Simulation summary

[DFT-PBE] InGaBi2 [#160]: density of states within about 0.2 eV of the Fermi level = 0.103 states/eV per atom
[DFT (LDA)] TiSi2C3 [P3m1]: density of states within about 0.2 eV of the Fermi level = 0.386 states/eV per atom
[DFT (LDA)] Fe2PCl [#99]: density of states within about 0.2 eV of the Fermi level = 0.732 states/eV per atom, mean Fermi velocity = 2.324 10⁵ m/s, spin polarisation near the Fermi level = -27.49 %, largest spin moment on one atom = 2.009 μB
[DFT-PBE] PtNiGeSi [#99] (remark: doubtful): density of states within about 0.2 eV of the Fermi level = 0.228 states/eV per atom